Simulation summary

When HfMn3 in P3m1, No. 156 is calculated with r2SCAN meta-GGA, the computed band gap is 0.00 eV.

We ran r2SCAN meta-GGA on MoPd12Sn3 in P4/mmm, No. 123 and found that its field gradient Vzz (Mo) is -0.91 ×10²¹ V/m², its field gradient's asymmetry (Mo) is 0.00, its quadrupole coupling size (Mo) is 0.484 MHz and its highest NQR line (Mo) is 0.145 MHz.

We ran r2SCAN meta-GGA on Rb4KU3O12 in Im-3m and found that its computed band gap is 0.00 eV.

When Tl5AsS4 in C2/m, No. 12 is calculated with r2SCAN+rVV10, the energy above hull is 85 meV/atom, the cohesive energy is 3.03 eV/atom, the density is 7.63 g/cm³ and the formation energy with spin-orbit coupling is -0.262 eV/atom.

When Ag2TiO3 in C2/c is calculated with r2SCAN meta-GGA, the distance to the next valence band is 0.00 eV.

When C4H10N8O6Sr in P-1, No. 2 is calculated with r2SCAN+rVV10, the elastic constant (C11) is 30.8 GPa, the elastic constant (C12) is 27.4 GPa, the elastic constant (C13) is 18.4 GPa, the elastic constant (C22) is 59.5 GPa, the elastic constant (C23) is 25.1 GPa and the elastic constant (C33) is 108 GPa.

When Rb2Na3ReO6 in C2/m, No. 12 is calculated with r2SCAN meta-GGA, the electron mass (at 6° from [101]) is 1.1 m_e, the electron mass (along b) is 2.5 m_e and the electron mass (along [10−1]) is 4.3 m_e.

When Ag5Ga4 in I4/mmm, No. 139 is calculated with r2SCAN meta-GGA, the unscreened plasma energy of free electrons is 7.66 eV, the least unscreened plasma energy over polarisations is 7.20 eV, the lowest plasmon is 11.28 eV, the plasmonic quality −ε1/ε2 at 633 nm is 1.5, the sunlight absorbed by an opaque piece is 15 % and the daylight through a 10 nm film is 17 %.